First-principles data

Task: estimate the DFT (r2SCAN) result for quadruple perovskite DyCu3Mn4O12.
Answer: average spin moment per Mn atom including induced moments 2.49 μ_B

Task: estimate the DFT (r2SCAN) result for Sc2Pt4GaSi3 (space group #115).
Answer: density of states at the Fermi level 0.50 per eV per atom

Q: What does hybrid DFT (HSE06) give for BaIn3Bi2 (space group C2/m)?
A: The computed VBM–CBM gap is 0.00 eV.

Task: estimate the DFT (r2SCAN) result for Y3MoC3 (space group #63).
Answer: distance between the nearest molybdenum and carbon atoms 1.95 Å and distance between the nearest yttrium and carbon atoms 2.48 Å

Q: What does DFT (r2SCAN) give for Mg5ZnGa (space group P4/mmm)?
A: The Zn 3d projected DOS at the Fermi level (states/eV per Zn atom) is 0.003, the Ga 4s projected DOS at the Fermi level (states/eV per Ga atom) is 0.065 and the Ga 4p projected DOS at the Fermi level (states/eV per Ga atom) is 0.55.

Q: What does r2SCAN+rVV10 shifted to the HSE06 gap give for RbK2Sn2Cl7 (space group #44)?
A: The optical absorption edge at 1 μm⁻¹ (direct transitions only) is 2.99 eV, the computed absorption threshold measured from the band-gap energy is 0.00 eV, the optical absorption edge at 10 μm⁻¹ (direct transitions only) is 3.30 eV, the absorption coefficient at 589 nm from direct transitions is 0.00 per μm and the limiting efficiency of a 0.5-micrometre-thick solar cell based on the direct absorption spectrum is 4.8 %.

Q: What does r2SCAN+rVV10 give for Os2NBr8 (space group #2)?
A: The magnetization M is 0.00 Bohr magnetons per atom.

Task: estimate the r2SCAN+rVV10 result for ZnF2·2H2O (space group #12).
Answer: electron band mass 0.48 m0